Simulation summary

melt-quenched amorphous InGaZnO4 (quench rate 270 K/ps), O atom (bonded to 2 In, 1 Ga and 1 Zn; 3.93 Å from the defect) at interstitial H (charge -1; as H on metal; nearest metals Zn at 1.6 Å, In at 1.8 Å, Zn at 3.0 Å, Ga at 3.2 Å and In at 3.3 Å); DFT-r2SCAN (remark: not checked against measurements; a learned potential made the glass; usually not the lowest form at this charge; includes a lasting rearrangement of the glass; without the cell's charged background, about 0.2 eV higher per unit of positive charge; with the core hole its sign may differ); ΔE_B(O 1s, initial state) with respect to the pristine-film O average -0.20 eV; O 1s BE shift (initial state only, same atom, defective minus pristine) -0.14 eV